When SnC (space group P63mc) is calculated with GGA-PBE, the volume is 16.8 A^3/atom.
We ran GGA-PBE on MnFePd3Ni3 (space group Amm2) (+1.5% [010] uniaxial strain) and found that its magnetic moment per atom is 1.20 Bohr magnetons per atom.
When Pb4ZnSe5 (space group I4/mmm) is calculated with GGA-PBEsol, the volumetric mass density is 7.965 g/cm3, the average nearest-neighbor distance ⟨d_NN⟩ is 2.767 Å, the unit cell dimension a is 4.269 Å, the c-axis lattice parameter is 29.49 Å and the mean distance between the zinc site and the 6 closest atoms is 2.849 Å.
We ran vdW-DF-C09 on Ni3Cu4 (space group I4/mmm) (remark: doubtful: it includes the strain energy of another functional's geometry) and found that its ΔH_f is 0.02 eV atom⁻¹.
We ran GGA-PBE on ordered Ga0.6Al0.4P (space group R3m) and found that its volume is 20.9 A^3/atom.
We ran HSE on MgHgZn2Te4 (space group P-4m2) (-0.75% uniaxial strain along [100]) and found that its theoretical minimum direct band gap is 1.434 eV.
We ran GGA-PBE on CoNi3Cu8 (space group Pm-3m) (-3.6% biaxial strain in the (110) plane, other dimensions held) (remark: doubtful) and found that its ΔE vs. the undeformed cell is 29.77 meV/atom.
We ran HSE06@PBE on AlB3N4 (space group Imm2) and found that its theoretical bandgap is 4.59 eV.
We ran r²SCAN on Cu6AuSn (space group P4/mmm) and found that its electronic density of states near the Fermi level (within about 0.2 eV) is 0.301 states/eV per atom.
When antifluorite Mg2Ge (space group Fm-3m) (at 0.5 GPa) is calculated with r²SCAN, the theoretical minimum direct band gap is 1.749 eV. When Mg2Ge (Fm-3m) at ambient pressure is measured, the smallest direct gap is 1.64 eV.
We ran PW91 on Pt2GeSi (space group Pmn21) and found that its volume is 16.4 A^3/atom.
We ran GGA-PBE on Fe6CuZn5B3 (space group Cmcm) and found that its volume is 11.1 A^3/atom.
We ran GGA-PBEsol on Ag2CuSn (space group Pm) (+2.4% biaxial strain parallel to (001)) and found that its volume is 17.1 A^3/atom.
When ordered InGa0.5Al0.5O3 (space group P-6m2) is calculated with DFT-LDA, the unit cell dimension a is 3.259 Å, the c-axis lattice parameter is 11.86 Å, the volumetric mass density is 6.428 g/cm3, the average nearest-neighbor distance ⟨d_NN⟩ is 1.944 Å, the minimum first-shell distance around Ga is 1.882 Å and the first-shell Ga bond distance (max.) is 1.950 Å.
When Cs2SiF6 (space group Fm-3m) (under 2.5 GPa) is calculated with r²SCAN, the lowest optical-branch frequency at the BZ center (negative for an imaginary mode) is 82.74 cm^-1.
When WCrO6 (space group P4/mmm) is calculated with GGA-PBE, the electronic density of states near the Fermi level (within about 0.2 eV) is 0.445 states/eV per atom.